Computed values

EAM (force field) gives TiAl3Cu (space group Cm, no. 8) (remark: doubtful: the cell and its end members may not have kept one structure) a mixing energy relative to TiCu4 and TiAl4 in the I4/m structure of -61.94 meV per atom. HSE06+D3(BJ) gives substitutional Sb on the Hf site in Hf2TiSe4Te2 (space group C2/m, no. 12) (site fraction 1/6) (remark: doubtful: it includes the strain energy of another functional's geometry) a substitution energy E_sub of 3.9 eV. HSE06 predicts that W2Pd3Pt3 (space group C222, no. 21) (remark: doubtful: it includes the strain energy of another functional's geometry) has a mixing energy relative to WPd3 and WPt3 in the I4/mmm structure of -24.68 meV per atom. r2SCAN gives Hf substituting for Ca in CaTi2O4 (space group Cmcm) (1 in 6) an average DOS within approximately ±0.4 eV of the Fermi level of 0.449 states/eV per atom. HSE06 gives an YInSe3(11-20) slab (space group R3c, no. 161) (3.5 Å thick layer) a computed band gap of 1.4 eV. MACE-MPA-0 (machine-learned potential) gives a Sc2Pt5Zn(100) slab (space group Pbam, no. 55) (5.6 Å thick layer) a specific surface energy of 1.8 J m-2. r2SCAN gives TaMo2 (space group Fd-3m) a density of 12.18 g/cm3, an avg. NN distance rNN of 2.770 angstrom, a lattice parameter a of 7.408 angstrom and a Mo–neighbour distance averaged over the 6 closest atoms of 2.619 angstrom. r2SCAN+SOC predicts that the (100) surface of Cd5S3Se2 (space group Immm) (7.7 Å film) has a computed direct band gap of 0.589 eV. HSE06 gives a TaRh3(0001) slab (space group P6_3/mmc, no. 194) (11.0 Å thick layer) a computed band gap of 0.0 eV. r2SCAN gives Pd4AgAu3Zn2 (space group Amm2, no. 38) a computed band gap of 0.0 eV. SCAN+rVV10 predicts that a sheet of SiTe (space group Cmc21) (3 layers) has an ionisation energy of 4.7 eV. PBEsol gives the neutral Cu interstitial in Mn2ZnO6 (space group P-31m, no. 162) (27-atom supercell) (remark: doubtful) an average DOS within approximately ±0.4 eV of the Fermi level of 0.376 states/eV per atom, a near-EF spin polarization of 83.65 %, a cell spin magnetic moment of 13 μB and a highest spin moment of any atom of 2.218 μB.